According to r²SCAN+rVV10, single Co adatom on a free-standing pristine 1T-HfSe$_2$ monolayer (remark: not checked against measurements; assumes that the spin changes freely) has a barrier to pass through the sheet from where it lands of 1.60 eV and a barrier to pass through the sheet from its deepest site of 1.88 eV.
According to HSE06+rVV10 on r²SCAN+rVV10 geometries, single Bi atom on freestanding monolayer 1H-MoSe$_2$ with one Mo and three adjacent Se atoms removed from the upper face (remark: not checked against measurements; leaving the opening costs more) has a barrier to pass through the sheet from where it lands (from above) of 1.22 eV and a barrier to pass through the sheet from where it lands (from below) of 1.14 eV.
At the r²SCAN+rVV10 level, one Na atom on free-standing monolayer 1H-MoSe2 with O in place of one Se of the upper face (remark: not checked against measurements) shows a barrier to pass through the sheet from where it lands (from above) of 5.48 eV and a barrier to pass through the sheet from where it lands (from below) of 4.97 eV.
According to RPBE on r²SCAN+rVV10 geometries, single Zr atom on free-standing graphene with a C monovacancy (remark: not checked against measurements; leaving the opening costs more) has a barrier to pass through the sheet from where it lands of 4.85 eV.
According to rev-vdW-DF2 on r²SCAN+rVV10 geometries, a single Cu adatom on free-standing graphene with a divacancy whose reconstruction gives three five-membered and three seven-membered rings (remark: not checked against measurements) has a barrier to pass through the sheet from where it lands of 3.58 eV.
According to RPBE on r²SCAN+rVV10 geometries, one Ti atom on free-standing monolayer 1T-ZrS2 with two S vacancies, one in each face and as close as they can be (remark: not checked against measurements; the empty opening is metastable) has a barrier to pass through the sheet from where it lands of 1.66 eV and a barrier to pass through the sheet from its deepest site of 1.72 eV.
At the RPBE on r²SCAN+rVV10 geometries level, single Bi atom on freestanding monolayer 1H-WS$_2$ with one W and three adjacent S atoms removed from the upper face (remark: not checked against measurements) shows a barrier to pass through the sheet from where it lands (from above) of 1.66 eV and a barrier to pass through the sheet from where it lands (from below) of 1.61 eV.
According to r²SCAN+rVV10, single Ta atom on freestanding 1H-phase MoTe$_2$ monolayer with two Te vacancies on opposite faces at nearest sites (remark: not checked against measurements; leaving the opening costs more) has a barrier to pass through the sheet from where it lands of 0.95 eV.
At the r²SCAN+rVV10 level, one Mg atom on a free-standing h-BN sheet, one layer thick, with a 21.8° grain boundary built from 5-7 dislocation cores with B-B bonds (remark: not checked against measurements) shows a barrier to pass through the sheet from where it lands (from above) of 4.59 eV and a barrier to pass through the sheet from where it lands (from below) of 4.53 eV.
According to r²SCAN+rVV10, one Ag atom on free-standing pristine monolayer 1T-ZrS2 (remark: not checked against measurements; may not be converged) has a barrier to pass through the sheet from where it lands of 2.95 eV.
At the HSE06+rVV10 on r²SCAN+rVV10 geometries level, free-standing defect-free graphene with one Ir adatom, at 2% biaxial tensile strain (remark: not checked against measurements) shows a barrier to pass through the sheet from where it lands of 7.44 eV.
At the rev-vdW-DF2 level, single iron adatom on suspended monolayer TaS$_2$ (1H polytype) without defects (remark: not checked against measurements; assumes that the spin changes freely) shows a barrier to pass through the sheet from where it lands of 2.34 eV.